First-principles data

Formula  System  Theory  Remark  Result
amorphous phase of In-Ga-Zn-O with 2:1:3 cation stoichiometry  In atom (bonded to 6 O; 2.45 Å from the defect) at interstitial H (charge +1; as a hydroxyl; nearest metals Zn at 2.4 Å, Ga at 2.4 Å, In at 2.4 Å, Zn at 2.6 Å and In at 2.7 Å)  r2SCAN meta-GGA  such values missed their lab check, which had only other elements; a learned potential made the glass; includes a lasting rearrangement of the glass  C_Q(¹¹⁵In) -182 MHz; electric field gradient asymmetry parameter 0.87
indium gallium oxide (amorphous, 1 In per 2 Ga)  In atom (bonded to 6 O; to 5 O without the defect; 3.20 Å from the defect) at an O vacancy (charge +2; the missing O was bonded to 2 In and 1 Ga; nearest metals Ga at 2.0 Å, In at 2.1 Å, In at 2.5 Å, In at 3.0 Å and In at 3.2 Å)  r2SCAN meta-GGA  such values missed their lab check, which had only other elements; a learned potential made the glass  C_Q(¹¹⁵In) 179 MHz; electric field gradient asymmetry parameter 0.54
amorphous phase of In-Ga-Zn-O with 5:1:6 cation stoichiometry  In atom (with a share of the trapped electrons; neighbours O at 2.11, 2.12 and 2.23 Å; H at 1.80 Å; nearest metal In at 2.99 Å; 1.53 Å from the defect) at an O vacancy holding one H (charge -1; as H on metal; the missing O was bonded to 4 In; nearest metals In at 1.5 Å, In at 2.1 Å, In at 2.2 Å, In at 2.5 Å and Zn at 3.7 Å)  HSE06 on r²SCAN geometries  such values missed their lab check, which had only other elements; a learned potential made the glass; it may ionize in a larger cell; metals trap two of the electrons, and in HSE06 such forms are almost never as stable as charge +1  C_Q(¹¹⁵In) -147 MHz; electric field gradient asymmetry parameter 0.82
amorphous phase of In-Ga-Zn-O with 4:1:1 cation stoichiometry  In atom (bonded to 5 O and 1 H; to 6 O without the defect; 2.03 Å from the defect) at an O vacancy holding two H (charge +2; as one H on metal and a hydroxyl; the missing O was bonded to 4 In; nearest metals In at 2.1 Å, In at 2.3 Å, In at 2.5 Å, In at 2.6 Å and Ga at 3.3 Å)  LAK on r²SCAN geometries  such values missed their lab check, which had only other elements; a learned potential made the glass  C_Q(¹¹⁵In) -179 MHz
amorphous phase of In-Ga-Zn-O with 3:1:1 cation stoichiometry  In atom (bonded to 6 O; 3.47 Å from the defect) at an O vacancy with one H 2.9 Å away (charge -1; as H on metal; the missing O was bonded to 2 In, 1 Ga and 1 Zn; the metals nearest to the vacant site are In at 1.4 Å, Ga at 1.7 Å, In at 2.5 Å, Zn at 2.5 Å and In at 3.6 Å)  r2SCAN meta-GGA  such values missed their lab check, which had only other elements; a learned potential made the glass; metals trap two of the electrons, and in HSE06 such forms are almost never as stable as charge +1  C_Q(¹¹⁵In) -261 MHz; electric field gradient asymmetry parameter 0.58
indium gallium oxide (amorphous, 2 In per 1 Ga)  In atom (bonded to 6 O; 3.84 Å from the defect) at interstitial H (charge +1; as a hydroxyl; nearest metals Ga at 2.2 Å, Ga at 2.5 Å, In at 2.7 Å, In at 2.8 Å and Ga at 2.8 Å)  r2SCAN meta-GGA  such values missed their lab check, which had only other elements; a learned potential made the glass  C_Q(¹¹⁵In) 192 MHz; electric field gradient asymmetry parameter 0.79
indium gallium oxide (amorphous, 1 In per 5 Ga)  In atom (bonded to 5 O at 2.08 to 2.26 Å), pristine, quenched model 3  r2SCAN meta-GGA  such values missed their lab check, which had only other elements; a learned potential made the glass  C_Q(¹¹⁵In) -239 MHz; electric field gradient asymmetry parameter 0.53
a-InGaZnO4 (cooling rate 270 K/ps)  In atom (bonded to 5 O; 3.35 Å from the defect) (the lower in coupling of 2 such) at an O vacancy with one H 4.6 Å away (charge +1; as H on metal; the missing O was bonded to 1 In and 3 Zn; the metals nearest to the vacant site are Zn at 1.9 Å, Zn at 2.3 Å, In at 2.6 Å, Zn at 2.9 Å and Ga at 3.2 Å)  r2SCAN meta-GGA  such values missed their lab check, which had only other elements; a learned potential made the glass; includes a lasting rearrangement of the glass  C_Q(¹¹⁵In) -157 MHz; electric field gradient asymmetry parameter 0.89
amorphous In-Zn oxide (In:Zn = 2:1)  In atom (with a share of the trapped electrons; neighbours O at 2.11, 2.13 and 2.25 Å; nearest metal In at 2.80 Å; 1.73 Å from the defect) at an O vacancy (charge 0; the missing O was bonded to 3 In; nearest metals In at 1.7 Å, In at 2.3 Å, In at 2.5 Å, In at 3.0 Å and In at 3.2 Å)  LAK on r²SCAN geometries  such values missed their lab check, which had only other elements; a learned potential made the glass; the structure isn't a minimum in HSE06  C_Q(¹¹⁵In) -286 MHz; electric field gradient asymmetry parameter 0.68
amorphous phase of In-Ga-Zn-O with 2:3:1 cation stoichiometry  In atom (bonded to 6 O; 2.66 Å from the defect) at interstitial H (charge +1; as a hydroxyl; nearest metals Ga at 2.6 Å, In at 2.7 Å, In at 2.7 Å, Zn at 3.2 Å and Ga at 3.2 Å)  HSE06 on r²SCAN geometries  such values missed their lab check, which had only other elements; a learned potential made the glass; includes a lasting rearrangement of the glass  C_Q(¹¹⁵In) 125 MHz
amorphous phase of In-Ga-Zn-O with 1:2:1 cation stoichiometry  In atom (bonded to 6 O at 2.11 to 2.32 Å), pristine, quenched model 6  HSE06 on r²SCAN geometries  such values missed their lab check, which had only other elements; a learned potential made the glass  C_Q(¹¹⁵In) -223 MHz
amorphous phase of In-Ga-Zn-O with 1:4:1 cation stoichiometry  In atom (bonded to 5 O at 2.03 to 2.18 Å), pristine, quenched model 6  r2SCAN meta-GGA  such values missed their lab check, which had only other elements; a learned potential made the glass  C_Q(¹¹⁵In) 133 MHz; electric field gradient asymmetry parameter 0.54
amorphous phase of In-Ga-Zn-O with 3:2:1 cation stoichiometry  In atom (bonded to 6 O; 2.74 Å from the defect) at interstitial H (charge -1; as a hydroxyl; nearest metals In at 2.6 Å, In at 2.6 Å, Ga at 2.7 Å, In at 2.7 Å and Ga at 3.0 Å)  LAK on r²SCAN geometries  such values missed their lab check, which had only other elements; a learned potential made the glass; it may ionize in a larger cell; metals trap two of the electrons, and in HSE06 such forms are almost never as stable as charge +1  C_Q(¹¹⁵In) -126 MHz
indium gallium oxide (amorphous, 1 In per 1 Ga)  In atom (with a share of the trapped electrons; neighbours O at 2.06, 2.15 and 2.15 Å; nearest metal Ga at 2.57 Å; 1.32 Å from the defect) at an O vacancy (charge 0; the missing O was bonded to 1 In and 2 Ga; nearest metals In at 1.3 Å, Ga at 1.6 Å, In at 3.5 Å, Ga at 3.5 Å and Ga at 3.5 Å)  r2SCAN meta-GGA  such values missed their lab check, which had only other elements; a learned potential made the glass; includes a lasting rearrangement of the glass  C_Q(¹¹⁵In) -314 MHz; electric field gradient asymmetry parameter 0.80
amorphous In-Zn oxide (In:Zn = 5:1)  In atom (bonded to 5 O; 3.66 Å from the defect) at an O vacancy (charge +2; the missing O was bonded to 3 In; nearest metals In at 2.3 Å, In at 2.5 Å, In at 2.8 Å, In at 3.2 Å and In at 3.2 Å)  r2SCAN meta-GGA  such values missed their lab check, which had only other elements; a learned potential made the glass  C_Q(¹¹⁵In) 216 MHz; electric field gradient asymmetry parameter 0.46
amorphous phase of In-Ga-Zn-O with 5:1:3 cation stoichiometry  In atom (bonded to 6 O; 3.52 Å from the defect) at an O vacancy holding one H (charge -1; as H on metal; the missing O was bonded to 2 In and 2 Zn; nearest metals In at 1.6 Å, In at 2.0 Å, Zn at 2.1 Å, Zn at 3.2 Å and Zn at 3.5 Å)  LAK on r²SCAN geometries  such values missed their lab check, which had only other elements; a learned potential made the glass; metals trap two of the electrons, and in HSE06 such forms are almost never as stable as charge +1  C_Q(¹¹⁵In) -200 MHz